Simulation summary

formula & case & functional & remark & Bader charge on Si in the ground state [e] & QTAIM charge of Si in the presence of the core hole, including the hole's charge [e] \\
\hline
pristine p(2×2)-reconstructed Si(100) with buckled dimers & surface Si atom (bonded to 3 Si, and to N of the adsorbate; 0.2 Å below the adsorbate-free surface's top heavy atom) beside the adsorbed product of the step SiMe3(NMe2) → SiMe3* + NMe2*, surface concentration Γ = 0.85 nm⁻² & r2SCAN on r2SCAN+rVV10 geometries & the product may have lower forms & 0.93 & -0.23 \\
F-terminated amorphous SiO$_{2}$ (4.1 F nm⁻²) & surface Si atom (bonded to F and 2 O, and to O of the adsorbate; 1.2 Å below the adsorbate-free surface's top heavy atom) beside reacted butanal (inserted into a surface Si-O bond), surface concentration Γ = 0.69 nm⁻² & r2SCAN on r2SCAN+rVV10 geometries & one small patch, and a learned potential made the glass; the surface is metastable, as it has a lower form; other products may be lower & 3.24 & 3.54 \\